B1 Ni1 Rh2 Sc1 [P4/mmm], neutral antisite Rh on the Sc sublattice (Rh_{Sc}), 30-atom cell, chemical potentials of the pure elements
functional: r2SCAN+rVV10
remark: doubtful: it includes the strain energy of another functional's geometry
defect formation enthalpy ΔHf: 5.14 eV

Nb2AlC MAX phase [P6_3/mmc], substitutional Mg impurity at the Al site (Mg_{Al}), 1 out of 8
functional: DFT-PBEsol
DOS within ~0.4 eV of EF: 0.378 states/eV per atom

Cs4 O4 Rh1 [C2/m], (010) slab, t_film = 13.2 Å
functional: DFT-HSE06
EA: 2.10 eV

PtSn2V2Se10 [Cm], sheet, 2 layers
functional: DFT (LDA)
remark: not the ground state
net magnetization: 0.11 μB per atom

MnGaGe [I4/mmm], (001) surface, 11.5 Å film
functional: DFT-r2SCAN
DOS within ~0.2 eV of EF: 0.404 states/eV per atom
largest on-site spin moment: 3.593 μB

Ba3OS2 [P-3m1], neutral O vacancy, 24-atom cell
functional: DFT-r2SCAN
average outward relaxation of the first-neighbor shell around the defect: 0.148 Å
largest host-atom relaxation distance: 0.150 Å

Cu9 Ni3 Y1 [P-1], substitutional Co impurity at the Ni site (Co_{Ni}) (next to 8 Cu and 2 Ni), 1 out of 6
functional: DFT (LDA)
DOS within ~0.4 eV of EF: 0.587 states/eV per atom
spin polarization near the Fermi level: -13.51 %
total magnetization of the cell: 1.19 μB
largest on-site spin moment: 0.963 μB

B2 Li2 S5 [Cmcm], substitutional Ge impurity at the B site (Ge_{B}), 1 out of 8
functional: DFT-PBEsol
substitution energy E_sub: 1.61 eV

Mg1 O4 Os1 [Cmmm]
functional: MS-B86bl
remark: doubtful: the gap is so narrow that the bands may be inverted
hole eff. mass (directional harmonic avg.): 1.340 m_e

Co2 Ni4 Zr1, (101)-oriented film, ~11 Å thick, indexed on the ordered crystal's axes, outermost Ni replaced by Au
functional: DFT-HSE06
calculated band gap: 0.00 eV

Au1 Ca1 Sn1 Y1 [F-43m]
functional: r2SCAN+SOC
DOS within ~0.2 eV of EF: 0.332 states/eV per atom
average Fermi velocity: 4.759 10⁵ m/s

Rb2TaSCl5 [I4mm], neutral Ta vacancy, 36-atom cell
functional: r2SCAN0
calculated largest energy gap near the Fermi level: 3.179 eV
calculated energy gap between occupied and unoccupied states: 3.179 eV
total magnetization of the cell: 1 μB
largest on-site spin moment: 0.381 μB

Cu2CrSe4, Bi substituting for Cu in a sheet, 1 in 8
functional: r2SCAN+rVV10
total magnetization of the cell: 2 μB
largest on-site spin moment: 1.572 μB

fergusonite lanthanum niobate [C2/c], substitutional Lu impurity at the Nb site (Lu_{Nb}), 1 out of 4
functional: r2SCAN+rVV10
substitution energy E_sub: 3.71 eV

Al7 Mg1 Sr2 [P-4m2]
functional: DFT-PBEsol
DOS within ~0.4 eV of EF: 0.276 states/eV per atom

Ni2 Pd1 Sn4 [P-1]
functional: DFT-HSE06
volume per atom: 18.6 Å^3/atom